First-principles data

| Compound | System | Theory | Remark | Result |
|---|---|---|---|---|
| a-In–Ga–Zn–O with cation ratio In:Ga:Zn = 5:1:6 | In atom (bonded to 6 O at 2.12 to 2.32 Å), defect-free, quenched sample 7 | DFT (r2SCAN) | such values missed their lab check, which had only other elements; a learned potential made the glass | QCC C_Q for In-115 225 MHz; η (EFG) 0.18 |
| a-In–Ga–Zn–O with cation ratio In:Ga:Zn = 4:1:1 | In atom (bonded to 5 O at 2.08 to 2.37 Å), defect-free, quenched sample 6 | HSE06 on r²SCAN geometries | such values missed their lab check, which had only other elements; a learned potential made the glass | QCC C_Q for In-115 -293 MHz |
| a-In–Ga–Zn–O with cation ratio In:Ga:Zn = 10:1:1 | In atom (bonded to 4 O; to 5 O without the defect; 2.46 Å from the defect) at an O vacancy (charge 0; the missing O was bonded to 2 In, 1 Ga and 1 Zn; nearest metals In at 1.4 Å, Ga at 1.7 Å, In at 2.5 Å, Zn at 2.6 Å and In at 3.5 Å) | DFT (r2SCAN) | such values missed their lab check, which had only other elements; a learned potential made the glass | QCC C_Q for In-115 -197 MHz; η (EFG) 0.48 |
| a-In–Ga–Zn–O with cation ratio In:Ga:Zn = 1:4:1 | In atom (bonded to 6 O; to 5 O without the defect; 3.17 Å from the defect) at an O vacancy holding one H (charge -1; as H on metal; the missing O was bonded to 1 In and 2 Ga; nearest metals In at 1.7 Å, Ga at 1.9 Å, Ga at 1.9 Å, Ga at 3.2 Å and Ga at 3.6 Å) | DFT (r2SCAN) | such values missed their lab check, which had only other elements; a learned potential made the glass; metals trap two of the electrons, and in HSE06 such forms are almost never as stable as charge +1 | QCC C_Q for In-115 -116 MHz; η (EFG) 0.69 |